palladium monosilicide (PdSi) (space group Pnma, no. 62), MnP-type phase, lattice parameters b < a < c, shear deformation in the (101)[010] system with relaxation of the other stresses by DFT-r2SCAN -> separation of the neighboring silicon atoms pulled apart most when sheared to 0% strain 2.762 Å, separation of the neighboring silicon atoms pulled apart most when sheared to 1.4% strain 2.788 Å, separation of the neighboring silicon atoms pulled apart most when sheared to 3.5% strain 2.829 Å, separation of the neighboring silicon atoms pulled apart most when sheared to 7% strain 2.900 Å, separation of the neighboring silicon atoms pulled apart most when sheared to 10.5% strain 2.970 Å, separation of the neighboring silicon atoms pulled apart most when sheared to 12.2% strain 2.990 Å
silicon (Si) (space group Fd-3m, no. 227), ordered substitutional alloy with Se occupying 1/16 of the Si sites, neutral Si15Se supercell, space group R3m, uniaxial tension along [111], all other stress components relaxed by DFT-r2SCAN (remark: the cell distorts with no load, and only one orientation of that was followed; a metastable form, as the cell has a lower one with no load) -> spacing of the Si-Si neighbours stretched most by the load at 12.5% strain in tension 2.635 Å, spacing of the Si-Si neighbours stretched most by the load at 15% strain in tension 2.724 Å, spacing of the Si-Si neighbours stretched most by the load at 16.3% strain in tension 2.792 Å, spacing of the Si-Si neighbours stretched most by the load at 17.5% strain in tension 2.863 Å, spacing of the Si-Si neighbours stretched most by the load at 18.1% strain in tension 2.914 Å, spacing of the Si-Si neighbours stretched most by the load at 18.8% strain in tension 2.973 Å